Simulation summary

SevenNet-0 (machine-learned potential) run on CoRh2Se4 [Fd-3m] finished: average volume per atom = 19 Å^3/atom
DFT-PBEsol run on NiCuAl(001) slab [Cmcm], film 9.5 angstroms in thickness finished: density of states N(E) averaged over approximately E_F ± 0.2 eV = 0.422 states/eV per atom
r2SCAN-L run on sudovikovite (platinum diselenide), bismuth replacing platinum (BiPt), 1 of 9 replaced finished: density of states N(E) averaged over approximately E_F ± 0.4 eV = 0.196 states/eV per atom
B1WC run on ordered SrPb2O2Br1.5Cl0.5 [P1] (remark: doubtful: it includes the strain energy of another functional's geometry) finished: E_mix (ref. SrPb2O2Cl2 and SrPb2O2Br2, both C2/m) = 0.708 meV per atom